Computed values

SrCF (No. 12), (010) surface, 6.1 Å slab by HSEsol (remark: doubtful: it includes the strain energy of another functional's geometry) → surface energy γ 0.70 J m⁻²